* Si–N bond cleavage in Si(NH2)3-NHSi(CH3)3 (a cluster model of SiCN) by HF2⁻ in aqueous solution, extra explicit waters: 3, etchant: 1 M, mechanism: associative: ωB97M-V/SMD//B3LYP-D4 (remark: this method missed its lab check; in ωB97M-V/SMD it lies below a neighboring minimum, so is no barrier from that side) ΔG‡(TS2, H transfer) measured from the separated reactants at 25 °C 19.4 kJ/mol
* H2SO4-promoted aqueous-phase hydrolysis of the Si-O linkage in the SiF3-OSiH3 cluster representing SiO2, associative route in 1 M pre-associated etchant with 3 extra explicit solvent waters: PBE0-D3(BJ)/SMD//B3LYP-D4 (remark: this method missed its lab check; in ωB97M-V/SMD it lies below a neighboring minimum, so is no barrier from that side) ΔG‡(TS2, H transfer) measured from the separated reactants at 25 °C 33.8 kJ/mol
* aqueous cleavage of the Si-H bond of Si(SiH3)(PH2)(OH)-H (a cluster model of silicon with phosphorus) by F⁻, extra explicit waters: 3, etchant: 1 M, mechanism: associative: ωB97M-V/C-PCM//B3LYP-D4 (remark: this method missed its lab check; no saddle was found, so a constrained structure stands in for it) ΔG(isolated reactants → transition state 2) for cleavage of the Si–H bond at 25 °C 74.1 kJ/mol
* wet chemical oxidation of the Ge-Si bond in SiGe (cluster model GeH(GeH3)2-SiH3) by HO2⁻ in water, 3 extra explicit H2O, [etchant] = 1 M, multistep oxidation pathway: ωB97M-V/SMD//B3LYP-D4 (remark: this method missed its lab check; the vibrations don't confirm a saddle) ΔG(isolated reactants → transition state 2) for cleavage of the Ge–Si bond at 25 °C 36.2 kJ/mol